Computed values

a-InGaZnO4 model prepared by cooling at 270 K/ps, Ga atom (bonded to 5 O; to 4 O without the defect; 3.85 Å from the defect) at an O vacancy (charge +2; the missing O was bonded to 2 In and 2 Zn; nearest metals Zn at 1.6 Å, Zn at 1.9 Å, In at 2.5 Å, In at 2.6 Å and Ga at 3.0 Å); LAK on r²SCAN geometries (remark: such values missed their lab check; a learned potential made the glass; includes a lasting rearrangement of the glass); ⁷¹Ga C_Q: -26.2 MHz